According to r²SCAN+rVV10, InCp adsorbed on hydroxylated α-Al2O3(0001), with 15.3 bridging OH per nm² (adsorbed without dissociation, 0.73/nm²) has a total Bader charge summed over the adsorbate atoms, net of nuclear charge of 0.03 e and a change in vacuum level on adsorption of 0.44 eV.
According to r²SCAN+rVV10, ZrCp(NMe2)3 adsorbed on bare α-quartz SiO2(0001), closed by siloxane bridges (adsorbed without dissociation, 0.70/nm²) has a total Bader charge summed over the adsorbate atoms, net of nuclear charge of 0.03 e and a change in vacuum level on adsorption of -0.01 eV.
At the rev-vdW-DF2 level, SiClI/TiSi(210) (Si termination, lattice parameters b < c < a) shows a q_Bader(ads) of -0.62 e, a work function shift on adsorption at 1 adsorbate per 0.97 nm² of 0.05 eV and a highest harmonic wavenumber of the adsorbate of 357 1/cm.
According to r²SCAN+rVV10, atomic H adsorbed on Si(100)-(2×1), with one Br on each dimer atom (coverage 0.85 per nm²) (remark: a bond of the surface opens) has a total Bader charge summed over the adsorbate atoms, net of nuclear charge of -0.67 e, a change in vacuum level on adsorption of -0.06 eV and an adsorbate spin magnetic moment from Hirshfeld partitioning (absolute value) of 0.01 μ_B.
At the rev-vdW-DF2 level, Mo(N(CH3)2)3(NH2) adsorbed on Mo/N-terminated β-Mo2N(001) shows a q_Bader(ads) of -0.65 e, a work function shift on adsorption at 1 adsorbate per 1.62 nm² of -1.00 eV and a highest harmonic wavenumber of the adsorbate of 3429 1/cm.
According to r²SCAN+rVV10, Zr(NMe2)4 adsorbed on Ir(111), with a quarter layer of O in fcc hollows (2×2) (coverage 0.98 per nm², intact) has a total Bader charge summed over the adsorbate atoms, net of nuclear charge of 0.58 e and an adsorbate-induced work function change of -1.67 eV.
At the r²SCAN+rVV10 level, SiHMe3 adsorbed on 4H-SiC(0001), with one H on each top Si atom (adsorbed without dissociation, 1.02/nm²) shows a total Bader charge summed over the adsorbate atoms, net of nuclear charge of -0.01 e and a change in vacuum level on adsorption of 0.20 eV.
At the rev-vdW-DF2 level, Mo(PhEt) adsorbed on Mo(111) (PhEt: ethylbenzene) shows a q_Bader(ads) of -0.10 e, a work function shift on adsorption at 1 adsorbate per 1.2 nm² of -0.71 eV and a highest harmonic wavenumber of the adsorbate of 3103 1/cm.
At the rev-vdW-DF2 level, COOH_ad on N-term. ε-TaN(10-11) shows a q_Bader(ads) of -1.13 e, a work function shift on adsorption at 1 adsorbate per 1.12 nm² of 0.19 eV and a highest harmonic wavenumber of the adsorbate of 3343 1/cm.
According to r²SCAN+rVV10, Si3H8 on clean Cu(111) (adsorbed without dissociation, 1.14/nm²) (remark: partly dissociated, with a bond stretched by over 18%; some Bader basins are ill defined) has a total Bader charge summed over the adsorbate atoms, net of nuclear charge of 0.04 e.
At the rev-vdW-DF2 level, C2 on Al-terminated RuAl(100) shows a q_Bader(ads) of -1.89 e, a work function shift on adsorption at 1 adsorbate per 1.07 nm² of 0.36 eV and a highest harmonic wavenumber of the adsorbate of 1699 1/cm.
According to rev-vdW-DF2, CH3CH2CH2C adsorbate on Ru/Si-terminated RuSi(110) in the CsCl structure has a q_Bader(ads) of -0.95 e, a work function shift on adsorption at 1 adsorbate per 0.97 nm² of -0.38 eV and a highest harmonic wavenumber of the adsorbate of 3011 1/cm.
At the rev-vdW-DF2 level, SiHI2 adsorbed on Si-terminated CoSi2(111) (remark: some starts fell apart, so it may be short-lived) shows a q_Bader(ads) of -0.09 e, a work function shift on adsorption at 1 adsorbate per 1.12 nm² of 0.26 eV and a highest harmonic wavenumber of the adsorbate of 2090 1/cm.
According to rev-vdW-DF2, Ru(0001) with adsorbed CHC(O)CHCCHC has a q_Bader(ads) of -1.53 e, a work function shift on adsorption at 1 adsorbate per 1.02 nm² of -0.36 eV and a highest harmonic wavenumber of the adsorbate of 2998 1/cm.
At the rev-vdW-DF2 level, CH2OH adsorbed on Si-terminated TaSi2(10-12) shows a q_Bader(ads) of -0.70 e, a work function shift on adsorption at 1 adsorbate per 1.53 nm² of -0.30 eV and a highest harmonic wavenumber of the adsorbate of 3404 1/cm.
According to r²SCAN+rVV10, the O2 adsorption complex on an isolated two-dimensional WS2 single layer (adsorbed without dissociation, 0.72/nm²) has a total Bader charge summed over the adsorbate atoms, net of nuclear charge of -0.01 e, a change in vacuum level on adsorption of -0.02 eV and an adsorbate spin magnetic moment from Hirshfeld partitioning (absolute value) of 1.99 μ_B.
According to r²SCAN+rVV10, C2H4 adsorbed on chlorinated rutile TiO2(110), with 2.6 terminal Cl and 2.6 bridging Cl per nm² (coverage 0.87 per nm², intact) has a total Bader charge summed over the adsorbate atoms, net of nuclear charge of 0.05 e and a change in vacuum level on adsorption of -0.16 eV.
According to r²SCAN+rVV10, SiMe3(NHSiMe3) adsorbed on hydroxylated monoclinic ZrO2(-111), with 4.5 bridging OH per nm² (adsorbed without dissociation, 0.75/nm²) (remark: a bond of the surface opens) has a total Bader charge summed over the adsorbate atoms, net of nuclear charge of 0.06 e and a change in vacuum level on adsorption of -0.37 eV.
According to r²SCAN+rVV10, HfCl4 adsorbed on bare rutile-phase GeO2(110) (adsorbed without dissociation, 0.93/nm²) has a total Bader charge summed over the adsorbate atoms, net of nuclear charge of 0.18 e and a change in vacuum level on adsorption of 0.43 eV.
According to r²SCAN+rVV10, the SiF4 adsorption complex on an isolated two-dimensional WSe2 single layer (adsorbed without dissociation, 0.66/nm²) has a total Bader charge summed over the adsorbate atoms, net of nuclear charge of -0.03 e and a change in vacuum level on adsorption of 0.02 eV.
At the r²SCAN+rVV10 level, acetylacetone (enol) adsorbed on bare Si0.5Ge0.5(100), with buckled dimers (p(2×2)) (adsorbed without dissociation, 0.82/nm²) (remark: one random arrangement of the alloy) shows a total Bader charge summed over the adsorbate atoms, net of nuclear charge of -1.05 e and a change in vacuum level on adsorption of -0.41 eV.
According to r²SCAN+rVV10, SiF2 on clean TiN(100) (adsorbed without dissociation, 0.86/nm²) has a total Bader charge summed over the adsorbate atoms, net of nuclear charge of -0.03 e and an adsorbate-induced work function change of 0.71 eV.
At the rev-vdW-DF2 level, SiH2I2 adsorbed on Si-terminated MnP-type RhSi(011) (axes b < a < c) precovered with 1.9 acac per nm² (1.58 nm² cell, acac: acetylacetonate) (remark: an adsorbed state may be short-lived; it may split as it lands) shows a q_Bader(ads) of 0.00 e, a change in work function due to adsorption of 0.30 eV and a highest harmonic wavenumber of the adsorbate of 2201 1/cm.
At the r²SCAN+rVV10 level, an amorphous Si2N2O surface (NH2: 1.7 nm⁻², OH: 3.4 nm⁻², NH: 3.4 nm⁻²) with adsorbed HBr (adsorbed without dissociation, 0.85/nm²) (remark: one small patch, and a learned potential made the glass; the surface is metastable, as it has a lower form; at best metastable, as a reacted form is lower in r2SCAN+rVV10) shows a total Bader charge summed over the adsorbate atoms, net of nuclear charge of -0.05 e and a change in vacuum level on adsorption of 0.31 eV.